| compound | system | functional | remark | result |
|---|---|---|---|---|
| Si3N4 on polar-face GaN | N dangling bond (backed by three Ga) (charge 0; spin moment 1 μB; 1.0 Å into the GaN from the interface at the N face (000-1) of GaN; nearest its centre are N at 0.0 Å, Ga at 1.9 Å and Ga at 1.9 Å) in a stack | PBEsol on HSE06 geometries | atoms' shifts narrowly missed their lab check; one small model of the interface | initial-state N 1s binding energy shift due to the defect, for a single atom 0.0 Å from the defect centre -0.06 eV; defect-induced ΔE_B(Ga 2p) (initial state, averaged over 3 atoms 1.9 Å from the defect center) -0.18 eV; defect-induced ΔE_B(N 1s) (initial state, averaged over 3 atoms 3.0 Å from the defect center) -0.06 eV; initial-state Ga 2p binding energy shift due to the defect, for a single atom 3.0 Å from the defect centre -0.07 eV; defect-induced N 1s XPS binding energy shift in the initial-state approximation, averaged over the 5 atoms forming the lower-valued of 2 sets located 3.2 Å from the center of the defect -0.05 eV; defect-induced ΔE_B(N 1s) (initial state, one atom 3.2 Å from the defect center, higher of 2 distinct values there) 0.01 eV |
| TaN(001)/a-Al2O3/TaN(001) stack with 4.8 extra O atoms per nm² | N vacancy (4.4 Å into the electrode from the electrode's outer plane; nearest its centre are Ta at 1.8 Å, Ta at 1.9 Å and Ta at 2.1 Å) in a stack | PBEsol on r2SCAN geometries | atoms' shifts narrowly missed their lab check; one small model of the interface; the stack has a lower, rebuilt form | initial-state N 1s BE shift due to the defect for the atom with the 3rd highest of 3 distinct values 3.3 Å from its center -0.19 eV; defect-induced initial-state N 1s binding-energy shift for one atom 3.3 Å from the defect center (2nd highest value among 3 site types at that distance) 0.06 eV; defect-induced N 1s core-level binding energy shift (initial-state approximation, single atom at 3.3 Å from the defect centre, highest-valued of 3 groups there) 0.22 eV |
| Si3N4 on the polar faces of Al0.25Ga0.75N | interstitial H (charge +1; 1.4 Å into the Al0.25Ga0.75N from the interface at the metal face (0001) of Al0.25Ga0.75N; nearest its centre are H at 0.0 Å, N at 1.0 Å and Ga at 2.0 Å) in a stack | PBEsol on HSE06 geometries | atoms' shifts narrowly missed their lab check; one small model of the interface | initial-state N 1s binding energy shift due to the defect, for a single atom 1.0 Å from the defect centre 0.81 eV; initial-state Ga 2p binding energy shift due to the defect, for a single atom 2.0 Å from the defect centre 1.32 eV; initial-state Ga 2p binding energy shift due to the defect, for a single atom 2.3 Å from the defect centre 0.42 eV; initial-state Ga 2p binding energy shift due to the defect, for a single atom 2.4 Å from the defect centre 0.45 eV; initial-state N 1s binding energy shift due to the defect, for a single atom 2.4 Å from the defect centre 0.62 eV; initial-state Al 2p binding energy shift due to the defect, for a single atom 2.6 Å from the defect centre 0.47 eV |
| Al2O3-on-GaN heterostructure with (0001) substrate orientation | N vacancy (charge +1; 1.5 Å into the GaN from the interface at the Ga face (0001) of GaN; nearest its centre are O at 0.1 Å, Ga at 2.0 Å and Ga at 2.0 Å) in a stack | PBEsol on HSE06 geometries | atoms' shifts narrowly missed their lab check; one small model of the interface; the glass has partly ordered; includes a wider rearrangement of the stack; atoms move off their sites | defect-induced initial-state N 1s binding-energy shift averaged over 2 atoms 3.1 Å from the defect center (higher-valued of 2 site types at that distance) 0.30 eV; defect-induced ΔE_B(N 1s) (initial state, averaged over 6 atoms 3.2 Å from the defect center) 0.25 eV; initial-state O 1s binding energy shift due to the defect, for a single atom 3.2 Å from the defect centre 0.39 eV; initial-state Al 2p binding energy shift due to the defect, for a single atom 3.4 Å from the defect centre -0.15 eV |
| SiO2 on polar-face Al0.25Ga0.75N | N dangling bond (backed by two Ga and one Al) (charge -1; 1.0 Å into the Al0.25Ga0.75N from the interface at the N face (000-1) of Al0.25Ga0.75N; nearest its centre are N at 0.0 Å, Al at 1.8 Å and Ga at 1.8 Å) in a stack | PBEsol on HSE06 geometries | atoms' shifts narrowly missed their lab check; one small model of the interface | initial-state N 1s binding energy shift due to the defect, for a single atom 0.0 Å from the defect centre -2.18 eV; initial-state Al 2p binding energy shift due to the defect, for a single atom 1.8 Å from the defect centre -1.06 eV; defect-induced ΔE_B(Ga 2p) (initial state, averaged over 2 atoms 1.8 Å from the defect center) -0.98 eV; initial-state Ga 2p binding energy shift due to the defect, for a single atom 2.9 Å from the defect centre -0.56 eV; defect-induced N 1s BE shift without final-state effects (one atom 3.0 Å from the defect center, lower signed value of the 2 site types there) -0.68 eV; defect-induced ΔE_B(N 1s) (initial state, one atom 3.0 Å from the defect center, higher of 2 distinct values there) -0.62 eV |